| formula | symmetry | case | method | remark | formation energy per atom [eV atom⁻¹] |
|---|---|---|---|---|---|
| Ir3Co4Pt | P4mm | - | optPBE-vdW | - | 0.07 |
| La2P4O8BrCl | I4/mmm | - | MS0 | doubtful: it includes the strain energy of another functional's geometry | -1.53 |
| UPdAs2 | P4/nmm | - | r²SCAN | - | -0.81 |
| Fe2PdPtTe8 | C2/m | - | r²SCAN | doubtful: it includes the strain energy of another functional's geometry | -0.16 |
| Ca3RuO6 | C2/m | - | GAM | doubtful: it includes the strain energy of another functional's geometry | -1.81 |
| Hf2PtNiSi4 | Pm | - | PET-OMat-S (machine-learned potential) | - | -0.57 |
| Ti2Ni4CdGa | P4/mmm | - | LDA | - | -0.30 |
| HfMnGa | I4mm | - | r²SCAN | - | -0.11 |
| Ga3Al5P7As | R3m | - | r²SCAN | - | -0.64 |
| Ni4Ag5 | I4/mmm | - | MACE-MPA-0 (machine-learned potential) | - | 0.21 |
| Hf4Pd2AgAu5 | I4mm | I4mm configuration, 40% heteroatomic pairs | r²SCAN | - | -0.67 |
| RbInS2 | R-3m | - | WC | doubtful: it includes the strain energy of another functional's geometry | -0.92 |
| A15 Mo3Sn | - | - | r²SCAN+rVV10 | - | 0.03 |
| Zn5S3Se2 | Cm | - | PBEsol | - | -0.75 |
| Pb2V3O8 | C2/m | - | r²SCAN | - | -2.26 |
| Sc5Co4Cu | P4/mmm | - | SevenNet-0 (machine-learned potential) | - | -0.38 |